Computed values

wurtzite AlN with Gd on 8.33% of the cation sites, (0001) film at +3% biaxial strain, one quasi-random Al44Gd4N48 cell
functional: DFT (PBEsol)
remark: the same calculation in HSE06 missed its lab check; 4f levels left out
theoretical electronic band gap (counting any defect levels): 3.15 eV

zinc-blende-type Ga0.75Sc0.25N alloyed with Gd at a cation fraction of 16.7%, fully relaxed, single Ga28Sc12Gd8N48 SQS
functional: DFT (PBEsol)
remark: the same calculation in HSE06 missed its lab check; 4f levels left out
theoretical electronic band gap (counting any defect levels): 1.95 eV

Ge-doped polar orthorhombic Hf0.5Zr0.5O2 (Pca2₁) with Ge on 6.25% of cation sites, (001) film with εxx = εyy = 0% in the film plane, one Hf15Zr15Ge2O64 SQS supercell, homogeneous reversal, former spacer layers carrying the polarization afterwards and former polar layers acting as spacers
functional: HSE06 on r2SCAN+rVV10 geometries
theoretical electronic band gap (at the transition state): 5.81 eV

monoclinic (P21/c) HfO2 with Al on 6.25% of the cation sites and compensating vacancies on 1.56% of the O sites, clamped to the polar phase's (111) plane at +2% biaxial strain, in its own lowest orientation, one quasi-random Hf30Al2O63 cell
functional: HSE06 on r2SCAN+rVV10 geometries
remark: not checked against measurements
theoretical electronic band gap (counting any defect levels): 5.56 eV

rs-AlN with 66.7 cation% Sc, fully relaxed, single Sc32Al16N48 SQS
functional: r2SCAN+rVV10
remark: the same calculation in HSE06 missed its lab check
theoretical electronic band gap (counting any defect levels): 0.82 eV

wurtzite ZnO containing 25 at.% strontium relative to total cations, fully relaxed, single Zn36Sr12O48 SQS
functional: DFT (PBEsol)
remark: the same calculation in HSE06 missed its lab check
theoretical electronic band gap (counting any defect levels): 1.29 eV

Ce-doped antipolar orthorhombic Pbca HfO2 with 6.25% of the cation sites occupied by Ce, epitaxially strained to the (111) plane of the polar phase at -2% biaxial strain, in its own lowest-energy orientation, single Hf30Ce2O64 SQS
functional: HSE06 on r2SCAN+rVV10 geometries
remark: not checked against measurements
theoretical electronic band gap (counting any defect levels): 4.28 eV

tetragonal (P42/nmc) ZrO2:Sr with Sr at a cation-site fraction of 3.12% and compensating V_O at an O-site fraction of 1.56%, epitaxially strained to the (001) plane of the polar phase at -1% biaxial strain, in its own lowest-energy orientation, single Zr31SrO63 SQS
functional: DFT (PBEsol)
remark: not checked against measurements
theoretical electronic band gap (counting any defect levels): 3.90 eV

rock-salt MgO, (111) film clamped to the lattice of VN, space group R-3m
functional: DD-PBE0 on r2SCAN+rVV10 geometries
remark: not checked against measurements
theoretical electronic band gap: 8.47 eV

polar o-phase of ZrO2 (Pca2_1) with Ge substituting 3.12% of the cations and 1.56% of the O sites left vacant without charge compensation, fully relaxed, single Zr31GeO63 SQS
functional: DFT-LDA
remark: not checked against measurements
theoretical electronic band gap (counting any defect levels): 2.49 eV

5L WS2 (AbA/BcB/AbA/BcB/AbA), stacking sequence read from the bottom up, capital letters denote anions
functional: HSE06 on r2SCAN+rVV10 geometries
remark: not checked against measurements
theoretical electronic band gap: 1.69 eV

1L-MoS2/1L-WS2/1L-MoS2 (AbA CaC AcA from the bottom), stacking order: bottom → top, anions: uppercase, in-plane lattices: strained to match
functional: HSE06 on r2SCAN+rVV10 geometries
remark: not checked against measurements
theoretical electronic band gap: 1.47 eV

wurtzite SrO, SG P63/mmc, σij = 0
functional: HSE06 on r2SCAN+rVV10 geometries
remark: not checked against measurements; the wurtzite cell's phonons weren't tested
theoretical electronic band gap: 4.05 eV

TiO2 (rutile), (111) thin film, in-plane strain 50% of that for lattice matching to RhO2, film space group C2/m
functional: HSE06 on r2SCAN+rVV10 geometries
remark: not checked against measurements; its symmetry isn't settled
theoretical electronic band gap: 3.42 eV

Ga/Ta co-substituted Pca2₁ Hf0.5Zr0.5O2 (Ga on 6.25% of cation sites, Ta on 6.25% of cation sites), zero stress, one Hf14Zr14Ga2Ta2O64 SQS supercell, coherent switching, oxygen moving across the cation planes, Pbcm pathway
functional: HSE06 on r2SCAN+rVV10 geometries
theoretical electronic band gap (at the transition state): 5.31 eV

4-formula-unit SrTiO3 perovskite supercell with 1 Al substituted for Ti and 1 F for O, lowest-energy configuration found, zero stress, space group P4
functional: DD-PBE0 on r2SCAN+rVV10 geometries
remark: not checked against measurements
theoretical electronic band gap: 3.35 eV